DFT results

Formula	Case	Functional	Remark	Energy required for desorption of the etch product [eV]
α-phase AlF<sub>3</sub>(11-20)	reaction Al(hfac)3* → Al vacancy + Al(hfac)3(g) at a top Al atom (originally bonded to 5 F), A = 1.39 nm² per surface cell	ωB97M-V//r²SCAN+rVV10	not checked against measurements; a state may be metastable	3.42
a-Al<sub>2</sub>O<sub>3</sub> with 7.2 F/nm²	reaction AlBr2* + F* → Al vacancy + AlFBr2(g) at a top Al atom (originally bonded to 2 O and 2 F), A = 1.11 nm² per surface cell	rev-vdW-DF2//r²SCAN+rVV10	not checked against measurements; a state may be metastable; one patch of a glass that a learned potential made; the surface is metastable, as it has a lower form	2.65
(100) surface of HfF<sub>4</sub>	reaction Hf(hfac)4* → Hf vacancy + Hf(hfac)4(g) at a top Hf atom (originally bonded to 6 F), A = 1.52 nm² per surface cell	ωB97M-V//r²SCAN+rVV10	not checked against measurements; a state may be metastable; crowded by its periodic images	1.61
fluorinated hexagonal wurtzite (P6_3mc) ZnO(10-10) with 11.9 F/nm²	reaction Zn(dmae)* + F* → Zn vacancy + ZnF(dmae)(g) (dmae = 2-dimethylaminoethoxide) at a top Zn atom (originally bonded to 4 F and 1 O), A = 1.34 nm² per surface cell	HSE06-D3(BJ)//r²SCAN+rVV10	not checked against measurements; the surface is metastable, as it has a lower form	3.32
HfO<sub>2</sub>(-111) (monoclinic, chlorinated surface, 9.2 Cl/nm²)	reaction Hf(py)2* + 4 Cl* → Hf vacancy + HfCl4(py)2(g) (py = pyridine) at a top Hf atom (originally bonded to 4 O and 3 Cl), A = 1.31 nm² per surface cell	ωB97M-V//r²SCAN+rVV10	not checked against measurements; a state may be metastable; crowded by its periodic images; includes the strain of a crowded layer; may include a rearrangement of the surface	2.16